Computed values

Calculations on a defect pair of the zinc vacancy and a tungsten-on-indium substitution in ZnGaInO4 in P2/m (Ga and Zn ordered in rows, charge 0, spin 1/2, on the In site with 6 O at a mean 2.19 Å, about C1 symmetry, nucleus: Zn with 5 O at 1.96 to 2.18 Å, 3.19 Å from the atom with the most spin) with PBEsol on HSE06 geometries (remark: sensitive to the k-mesh; rough, as it's sensitive to the k-mesh; the isotropic part lacks core polarization) yield an isotropic ⁶⁷Zn hyperfine coupling a of 38.0 MHz and an axial ⁶⁷Zn hyperfine coupling b (A∥ = a + 2b) of 0.17 MHz.